{"compound": "fluorinated wurtzite ZnO(0001), with 5.6 bridging F per nm²", "system": "O atom (in C2H3O2; bonded to C, and to Zn of the surface; one of 2 alike) of reacted acetic acid (split into C2H3O2 (on Zn) and H (on F)), coverage 0.92 per nm²", "method": "r2SCAN ΔSCF on r2SCAN+rVV10 geometries", "remark": "not checked against measurements; the slab has an unscreened polarization field; other products may be lower", "O 1s XPS chemical shift referenced to the O atom bonded to C in the free AcOH molecule [eV]": -0.98, "initial-state contribution to the oxygen 1s chemical shift from oxygen bonded to carbon in AcOH vapour [eV]": 1.03, "O 1s BE shift due to final-state effects, referenced to O bound to C in AcOH vapor [eV]": -2.01}
{"compound": "aluminium antimonide", "space_group": "F-43m", "system": "substitutional C on the Sb site at the Al-core 30° Shockley partial, Burgers vector 1/6⟨112⟩, line along ⟨110⟩, glide plane (111), core structure: glide set, with its core atoms paired along the line, one defect per 17.5 Å of line", "method": "r2SCAN", "remark": "this method missed its lab check in Si; includes the potential of a charged line, which depends on the cell", "binding energy to the dislocation (positive = attractive) at a Fermi level 0.14 eV above the VBM [eV]": 1.02, "binding energy to the dislocation (positive = attractive) at a Fermi level 1 eV above the VBM [eV]": 0.31}
{"compound": "indium(III) arsenide", "space_group": "F-43m", "system": "[100] tensile test at a constant confining pressure of 4 GPa, other stresses relaxed, stress and strain measured from the hydrostatically compressed state", "method": "r2SCAN", "ε_trans along [010] at ε_axial = +15% [%]": -4.9, "ε_trans along [010] at ε_axial = +17.5% [%]": -5.5, "ε_trans along [010] at ε_axial = +20% [%]": -6.1}
{"compound": "reaction SbCl3(thf)(g) + e⁻ → SbCl2(thf)(g) + Cl⁻(g)", "system": "thf: tetrahydrofuran", "method": "PBE0-D3(BJ)//ωB97X-D3(BJ)", "remark": "not checked against measurements", "0 K thermochemical threshold energy [eV]": -0.10}
{"compound": "reaction MoCp(CO)2(NO)* → Mo(CO)2(NO)* + (Cp)* on Mo(110) precovered with 11.4 O per nm²", "system": "cell cross-section 1.75 nm^2", "method": "optB88-vdW//rev-vdW-DF2", "remark": "the same calculation in rev-vdW-DF2 missed its lab check on clean surfaces' barriers; the layer has a lower arrangement that the search missed; the layer rearranges into a higher form than its reference, and a lower one may exist", "E_a,app (from the gas-phase reactant) [eV]": 0.24}
{"compound": "aqueous oxidation of the Ge-Ge bond of GeH3-GeH3 (a cluster model of germanium) by H2O2 with HF", "system": "3 extra explicit H2O, preassociated etchant at 1 mol/L, concerted oxidation", "method": "ωB97M-V/C-PCM//B3LYP-D4", "remark": "this method missed its lab check; B3LYP-D4 and ωB97M-V disagree, so the saddle may be misplaced; probably too high, as this functional overestimates saddles with a long O-O bond; ωB97M-V's barriers for Ge and SiGe are far above those from measured etch rates", "Gibbs free energy barrier at 25 °C (largest rise from the reactants or any preceding minimum) [kJ mol⁻¹]": 172.3, "per-bond log10 TST rate (rate in s⁻¹) for 1 M preassociated etchant at T = 25 °C": -17.4}
{"compound": "ordered Ga0.25Al0.75P", "space_group": "P-43m", "system": "oxygen dopant on a phosphorus site (O_P), ordered alloy, elemental reference states for all atomic chemical potentials", "method": "HSE06", "remark": "not checked against measurements", "midgap formation energy [eV]": -1.62, "most stable charge state with the Fermi level at midgap [e]": 1, "formation energy at the VBM for charge state +1 [eV]": -2.78, "formation energy at the VBM for charge state 0 [eV]": -1.13, "formation energy at the VBM for charge state -1 [eV]": 0.66}
{"compound": "Ru", "space_group": "P63/mmc", "system": "F-O pair (F off-centre on a vacant Ru site and interstitial O), 96-site supercell, 2.15 Å apart, sharing no host neighbours, F beside 3 Ru, O beside 3 Ru", "method": "PBEsol on rescaled r2SCAN geometries", "remark": "not checked against measurements; may include binding to the vacancy beside F; the interaction reaches far, so further shells and periodic images may matter", "E_bind (> 0 attractive, < 0 repulsive) [eV]": 2.260}